Computed values

We ran DFT (r2SCAN) on the (111) face of CrB-type NiB (remark: on (111), next to B and Ni) and found that its adsorption energy ΔE$_{ads}$ of H$_{2}$S dissociated into neighboring fragments, calculated with r2SCAN is -1.51 eV.
When the (101) face of Ba1 Mg9 Pt2 (No. 141) is calculated with DFT (r2SCAN) (remark: on the Mg side of (101), S next to Mg, H to Pt), the adsorption energy ΔE$_{ads}$ of H$_{2}$S dissociated into neighboring fragments, calculated with r2SCAN is -2.08 eV.
We ran DFT (r2SCAN) on the (001) face of Ni4 P4 Y1 (No. 123) (remark: on (001), next to P) and found that its adsorption energy ΔE$_{ads}$ of H$_{2}$S dissociated into neighboring fragments, calculated with r2SCAN is -0.83 eV.